In2ScSiO2 [C2/c], at 1 GPa by DFT-PBEsol -> density of states within about 0.4 eV of the Fermi level 0.289 states/eV per atom
Li2K2SeTe [P4mm] by DFT-r2SCAN -> calculated band gap 3.0 eV
Sr2Zn3Al5 [P-4m2], -3% biaxial strain in the (110) plane by DFT-PBEsol (remark: doubtful) -> density of states within about 0.2 eV of the Fermi level 0.341 states/eV per atom
Pd5Ni7Ti2Sc2 [I-42m] by OFR2 -> density of states within about 0.4 eV of the Fermi level 0.764 states/eV per atom
BeMg7S6Se2 [P3m1] by DFT-HSE06 -> calculated smallest direct gap 3.720 eV, hole mass (harmonic mean over directions) 0.686 m_e
CdPb4SeTe4 [I4/mmm] by DFT-r2SCAN -> volume 33 Å³ per atom
Ni2TaAl [P4/mmm] by SevenNet-l3i5 (machine-learned potential) -> formation energy -0.4 eV per atom
Au3SrBaGe4As [Pmm2] by DFT-HSE06 -> formation energy -0.4 eV per atom
W3TaC2N2 [Cm], +1.6% uniaxial strain along [001], other dimensions held by optB88-vdW -> density of states within about 0.2 eV of the Fermi level 0.238 states/eV per atom
FeLuSr2O6 [Fm-3m], +2% biaxial strain in the (001) plane, other dimensions held by DFT-PBEsol (remark: not the ground state) -> largest spin moment on one atom 2.358 μB, energy relative to the unstrained cell 10.57 meV/atom, mean in-plane stress, positive in tension 6.841 GPa
Ca3SeTe2 [P-3m1] by M06-SX -> mean electron effective mass 0.34 electron masses
ZnCdO2 [P3m1], +1% uniaxial strain along [1-100] by PBEsol+D3 -> volume 14 Å³ per atom